Simulation summary

Calculations on the V(C)–N(C) center in 4H-silicon carbide (hk configuration on the C sublattice, M = 0 μB (q = +3) and 1 μB (q = +2), metastable geometry in the +2 charge state) with hybrid DFT (HSE06) (remark: the pair isn't bound at some charges) yield a generalized coordinate change ΔQ, charge states +3/+2 of 1.74 amu^½ Å and a peak atomic displacement for the +3/+2 charge-state pair of 0.21 Å.

Calculations on Zn on Hf's site near the interface of amorphous HfO2 on amorphous In3GaZn2O8 (0.9 Å into the amorphous HfO2 from interface 2, at a site bonded to 8 O) with hybrid DFT (HSE06) (remark: one site in one model; a metastable level; includes a wider rearrangement of the stack; involves a charge at which the stack's own anions bond to each other; this method missed its lab check; includes rebonding) yield an offset ΔQ of the potential energy minima in the configuration coordinate diagram, 0/-1 of 18.4 amu^½ Å.

With hybrid DFT (HSE06), we obtain for a Mo(Al) center in alpha-alumina (spin magnetic moments of 0 and 1 μB in charge states +3 and +2, respectively) a generalized coordinate change ΔQ, charge states +3/+2 of 1.23 amu^½ Å and a peak atomic displacement for the +3/+2 charge-state pair of 0.12 Å.

With hybrid DFT (HSE06), we obtain for a Mo(Ti) center in rutile titanium dioxide (P4_2/mnm) (spin magnetic moments of 1 and 2 μB in charge states +1 and 0, respectively) (remark: depends on the cell's size) a generalized coordinate change ΔQ, charge states +1/0 of 3.41 amu^½ Å and a peak atomic displacement for the +1/0 charge-state pair of 0.15 Å.

Calculations on the W(In)–Ga(Zn) center in monoclinic IGZO (P2/m) (ordered-cation cell, In site, coordination number 6 (O), d_avg = 2.19 Å, M = 1 μB (q = +3), M = 2 μB (q = +2)) with HISS (remark: the pair isn't bound at some charges) yield a generalized coordinate change ΔQ, charge states +3/+2 of 2.05 amu^½ Å and a peak atomic displacement for the +3/+2 charge-state pair of 0.16 Å.

With DD-r²SCAN, we obtain for a Sb(Hf) center in tetragonal hafnium silicate (I4_1/amd) (spin magnetic moments of 1 and 0 μB in charge states 0 and -1, respectively) (remark: one charge is never the lowest (negative U)) a generalized coordinate change ΔQ, charge states 0/-1 of 1.81 amu^½ Å and a peak atomic displacement for the 0/-1 charge-state pair of 0.11 Å.

With HISS, we obtain for the Sn(Hf)–C(O) center in monoclinic hafnium oxide (O site in a shell of 3 Hf, mean radius 2.08 Å, charge states +2 and +1 with net moments of 0 μB and 1 μB respectively, the +2 state being metastable) (remark: one charge is never the lowest (negative U)) a generalized coordinate change ΔQ, charge states +2/+1 of 2.90 amu^½ Å and a peak atomic displacement for the +2/+1 charge-state pair of 0.21 Å.

Calculations on an Os(Ge) center in argutite (germanium dioxide) (spin magnetic moments of 2 and 1 μB in charge states 0 and -1, respectively) with DFT (r2SCAN) (remark: one charge would lose its carrier to a band) yield a generalized coordinate change ΔQ, charge states 0/-1 of 0.75 amu^½ Å and a peak atomic displacement for the 0/-1 charge-state pair of 0.04 Å.

With hybrid DFT (HSE06), we obtain for F on O's site in monoclinic ZrO2 (P21/c) (on the O site with 3 Zr neighbours at a mean 2.09 Å, net spin 0 μB at charge +1 and 1 μB at charge 0) a generalized coordinate change ΔQ, charge states +1/0 of 1.58 amu^½ Å and a peak atomic displacement for the +1/0 charge-state pair of 0.18 Å.

With hybrid DFT (HSE06), we obtain for the V(N)–Ge(Al) center in wurtzite aluminum nitride (total magnetization (μB): 1 for q = -1, 0 for q = -2, metastable minimum for q = -1) (remark: one charge is never the lowest (negative U)) a generalized coordinate change ΔQ, charge states -1/-2 of 2.95 amu^½ Å and a peak atomic displacement for the -1/-2 charge-state pair of 0.28 Å.

With DD-r²SCAN, we obtain for the Li(i)–S(O) center in alpha-quartz silica (P3_221) (spin magnetic moments of 0 and 1 μB in charge states +1 and 0, respectively) (remark: one charge is never the lowest (negative U); the pair isn't bound at some charges) a generalized coordinate change ΔQ, charge states +1/0 of 7.64 amu^½ Å and a peak atomic displacement for the +1/0 charge-state pair of 1.01 Å.

Calculations on an Ag(C) center in cubic diamond (carbon) (spin magnetic moments of 2 and 3 μB in charge states +1 and 0, respectively) with HISS (remark: the spin is unsure) yield a generalized coordinate change ΔQ, charge states +1/0 of 1.09 amu^½ Å and a peak atomic displacement for the +1/0 charge-state pair of 0.09 Å.

Calculations on a Sb(La) center in hexagonal lanthanum oxide (spin magnetic moments of 1 and 0 μB in charge states +1 and 0, respectively) with hybrid DFT (HSE06) (remark: one charge is never the lowest (negative U)) yield a generalized coordinate change ΔQ, charge states +1/0 of 2.74 amu^½ Å and a peak atomic displacement for the +1/0 charge-state pair of 0.14 Å.

Calculations on a Ni(B) center in c-boron nitride (spin magnetic moments of 2 and 3 μB in charge states +1 and 0, respectively) with DD-r²SCAN yield a generalized coordinate change ΔQ, charge states +1/0 of 0.47 amu^½ Å and a peak atomic displacement for the +1/0 charge-state pair of 0.04 Å.

Calculations on the V(N)–P(Si) center in β-silicon nitride (P6_3/m) (N site with Si coordination number 3 and average bond distance 1.74 Å, supercell moment 1 μB for charge -1, 0 μB for charge -2) with hybrid DFT (HSE06) (remark: one charge is never the lowest (negative U)) yield a generalized coordinate change ΔQ, charge states -1/-2 of 2.70 amu^½ Å and a peak atomic displacement for the -1/-2 charge-state pair of 0.36 Å.

Calculations on the V(Ga)–Hf(Ga) center in beta-gallium oxide (Ga sites: CN = 4 to O, d_avg = 1.84 Å, and CN = 4 to O, d_avg = 1.84 Å, M = 2 μB (q = +2), 1 μB (q = +1)) with DD-r²SCAN (remark: one charge is never the lowest (negative U); the pair isn't bound at some charges) yield a generalized coordinate change ΔQ, charge states +2/+1 of 6.98 amu^½ Å and a peak atomic displacement for the +2/+1 charge-state pair of 0.69 Å.

Calculations on interstitial O near the interface of amorphous HfO2 on amorphous InGa3Zn2O8 (0.3 Å into the amorphous InGa3Zn2O8 from interface 1, bonded to 1 O + 2 Zn at charge +1, bonded to 2 Hf + 2 Zn at charge -2) with hybrid DFT (HSE06) (remark: one site in one model; a metastable level; the glass itself may hold the carrier; includes a wider rearrangement of the stack; this method missed its lab check; includes rebonding) yield an offset ΔQ of the potential energy minima in the configuration coordinate diagram, 0/-1 of 38.4 amu^½ Å.

With DD-r²SCAN, we obtain for a C(O) center in HZO (Pc) (O site, 1 Hf + 2 Zr neighbours at a mean 2.11 Å, net moment 1 μB at charge +1 and 0 μB at charge 0, metastable form at charge +1) (remark: one charge is never the lowest (negative U)) a generalized coordinate change ΔQ, charge states +1/0 of 2.58 amu^½ Å and a peak atomic displacement for the +1/0 charge-state pair of 0.14 Å.

With hybrid DFT (HSE06), we obtain for interstitial H near the interface of SiO2 on 4H-SiC(11-20) (4.3 Å into the amorphous SiO2 from interface 1, bonded to 1 O at charge +1, bonded to 1 Si at charge -1) (remark: one site in one model; not converged with the cell's size; this method missed its lab check; includes rebonding) an offset ΔQ of the potential energy minima in the configuration coordinate diagram, +1/-1 of 12.3 amu^½ Å.

Calculations on interstitial O near the interface of amorphous HfO2 on monolayer WSe2 (0.2 Å into the monolayer WSe2 from interface 1, bonded to 1 Hf + 1 Se at charge 0, bonded to 3 Hf at charge -2) with HSE06+D3(BJ) (remark: one site in one model; one charge is only metastable; the defect moves or rebonds away from this site; its depth differs with its charge; this method missed its lab check; includes rebonding) yield an offset ΔQ of the potential energy minima in the configuration coordinate diagram, 0/-2 of 21.5 amu^½ Å.

With hybrid DFT (HSE06), we obtain for a La(Ca) center in cubic calcium fluoride (total magnetization (μB): 1 for q = 0, 0 for q = -1, metastable minimum for q = -1) a generalized coordinate change ΔQ, charge states 0/-1 of 2.20 amu^½ Å and a peak atomic displacement for the 0/-1 charge-state pair of 0.12 Å.

With HISS, we obtain for a P(i) center in zinc-blende gallium phosphide (total magnetization (μB): 0 for q = +1, 1 for q = 0, metastable minimum for q = +1) a generalized coordinate change ΔQ, charge states +1/0 of 4.71 amu^½ Å and a peak atomic displacement for the +1/0 charge-state pair of 0.36 Å.

Calculations on a Fe(Sn) center in tetragonal rutile tin dioxide (spin magnetic moments of 3 and 4 μB in charge states +1 and 0, respectively) with DFT (r2SCAN) yield a generalized coordinate change ΔQ, charge states +1/0 of 1.41 amu^½ Å and a peak atomic displacement for the +1/0 charge-state pair of 0.11 Å.

With hybrid DFT (HSE06), we obtain for an In vacancy near the Al2O3/cation-terminated In0.5Ga0.5As(001) interface (9.3 Å into the In0.5Ga0.5As from interface 2, the lower cation-terminated (001) face of In0.5Ga0.5As against Al2O3, at a site bonded to 4 As) (remark: one site in one model; the defect moves or rebonds away from this site; this method missed its lab check; includes rebonding) an offset ΔQ of the potential energy minima in the configuration coordinate diagram, +1/-2 of 23.2 amu^½ Å.